Computed values

When the reaction [C5H7O2]* + HfCpCl3 → Cl* + [C5H7O2]Hf(C5H5)Cl2 (HfCpCl3 = trichloro(cyclopentadienyl)hafnium) at a full inhibitor layer of acetylacetone (enol) (bound by Hacac + NH2* → C5H7O2* + NH3; 3.4 per nm²), less one molecule per cell, on amorphous Si3N4 surface with 4.3 NH2 nm⁻² and 4.3 NH nm⁻² (supercell area 1.16 nm², p_gas = 10 Pa) is calculated with transition-state theory on rev-vdW-DF2//r2SCAN+rVV10 (remark: not checked against measurements; its edge-sharing tetrahedra may be unusually reactive; one patch of a glass that a learned potential made; the slab has a lower form; with estimated vibrations), the log10 of the net rate per site in s⁻¹ at 150 °C, for this reaction in the absence of competing ones is -20.9, the log10 of the net rate per site in s⁻¹ at 250 °C, for this reaction in the absence of competing ones is -17.6 and the log10 of the net rate per site in s⁻¹ at 350 °C, for this reaction in the absence of competing ones is -15.4.
When the reaction MoO2Cl2 → MoO2Cl2* (in which the surface's O-Si bond parts) at a full inhibitor layer of (dimethylamino)trimethylsilane (bound by SiMe3(NMe2) → SiC3H9* + C2H6N*; 0.7 per nm²) on dehydrated amorphous SiO2 with 1.4 free OH groups per nm² and strained, exposed Si atoms (supercell area 1.45 nm², p_gas = 10 Pa) is calculated with transition-state theory on optB88-vdW//r2SCAN+rVV10 (remark: not checked against measurements; an unconfirmed saddle; one patch of a glass that a learned potential made; the product can fall back, so it assumes a further step that takes 1 s; the slab has a lower form; with estimated vibrations), the log10 of the net rate per site in s⁻¹ at 250 °C, for this reaction in the absence of competing ones is -0.7, the log10 of the net rate per site in s⁻¹ at 400 °C, for this reaction in the absence of competing ones is -2.4 and the log10 of the net rate per site in s⁻¹ at 550 °C, for this reaction in the absence of competing ones is -4.4.
When the reaction [C4H10N]* + HfCp(NMe2)3 → NMe2* + [C4H10N]Hf(C5H5)(NMe2)2 (HfCp(NMe2)3 = (cyclopentadienyl)tris(dimethylamido)hafnium) at a full inhibitor layer of butylamine (bound by BuNH2 → C4H10N* + ½ H2; 6.1 per nm²), less one molecule per cell, on pristine W(110) (supercell area 1.48 nm², p_gas = 10 Pa) is calculated with transition-state theory on r2SCAN+rVV10 (remark: not checked against measurements; from a constrained structure, not a true saddle; the final products' energy is unknown; with estimated vibrations), the log10 of the net rate per site in s⁻¹ at 150 °C, for this reaction in the absence of competing ones is -90.3, the log10 of the net rate per site in s⁻¹ at 250 °C, for this reaction in the absence of competing ones is -74.4 and the log10 of the net rate per site in s⁻¹ at 350 °C, for this reaction in the absence of competing ones is -63.6.
We ran transition-state theory on optB88-vdW//r2SCAN+rVV10 on the reaction O-[C3H9Si]* + HfCp2Cl2 → O-Hf(C5H5)2Cl* + [C3H9Si]Cl (HfCp2Cl2 = dichlorobis(cyclopentadienyl)hafnium) at a full inhibitor layer of (dimethylamino)trimethylsilane (bound by SiMe3(NMe2) + H* → SiC3H9* + C2H7N; 2.5 per nm²) on amorphous HfO2 with 6.7 OH per nm² (1.19 nm² cell, gas at 10 Pa) (remark: not checked against measurements; a higher saddle may lie on the way; an unconfirmed saddle; one patch of a glass that a learned potential made; with estimated vibrations) and found that its log10 of the net rate per site in s⁻¹ at 150 °C, for this reaction in the absence of competing ones is -30.5, its log10 of the net rate per site in s⁻¹ at 250 °C, for this reaction in the absence of competing ones is -24.8 and its log10 of the net rate per site in s⁻¹ at 350 °C, for this reaction in the absence of competing ones is -20.8.
When the reaction Ru(EtCp)2 → C14H17Ru* + H* (by C-H scission; Ru(EtCp)2 = bis(ethylcyclopentadienyl)ruthenium) at a full inhibitor layer of 3-hexyne (bound by hexyne → C6H9* + ½ H2; 3.2 per nm²), less one molecule per cell, on pristine Ru(0001) (supercell area 1.57 nm², p_gas = 10 Pa) is calculated with transition-state theory on r2SCAN+rVV10 (remark: not checked against measurements; assumes that the H is carried off; with estimated vibrations), the log10 of the net rate per site in s⁻¹ at 150 °C, for this reaction in the absence of competing ones is -0.1, the log10 of the net rate per site in s⁻¹ at 250 °C, for this reaction in the absence of competing ones is -0.4 and the log10 of the net rate per site in s⁻¹ at 350 °C, for this reaction in the absence of competing ones is -0.6.
When the reaction MoO2Br2 → MoO2Br* + Br* on a-Al2O3 (7.2 OH/nm²) (supercell area 1.11 nm², p_gas = 10 Pa) is calculated with transition-state theory on optB88-vdW//r2SCAN+rVV10 (remark: r2SCAN+rVV10 missed its lab check on sticking probabilities; includes a surface proton's move; one patch of a glass that a learned potential made; other bonds change too; the product can fall back, so it assumes a further step that takes 1 s; the slab has a lower form; with estimated vibrations), the log10 of the net rate per site in s⁻¹ at 150 °C, for this reaction in the absence of competing ones is -1.4, the log10 of the net rate per site in s⁻¹ at 250 °C, for this reaction in the absence of competing ones is -1.1, the log10 of the net rate per site in s⁻¹ at 350 °C, for this reaction in the absence of competing ones is -2.9 and the log10 of the net rate per site in s⁻¹ at 450 °C, for this reaction in the absence of competing ones is -4.4.